## PtSiS in Pca21, (100) surface, 5.8 Å film
WC results
remark: doubtful: it includes the strain energy of another functional's geometry
surface energy: 0.76 J/m²